DFT results

Q: What does PET-OMAD-S (machine-learned potential) give for Ru2CO (R3m)?
A: The cell volume per atom is 10.4 A^3/atom.